{"compound": "ordered Cs0.5K0.5CrTe2", "space_group": "R-3m, #166", "method": "DFT-r2SCAN", "ρ [g/cm3]": 5.22, "decomposition energy ΔE_d (compound minus competing phases) [meV atom⁻¹]": -1, "atomisation energy per atom [eV atom⁻¹]": 3.00}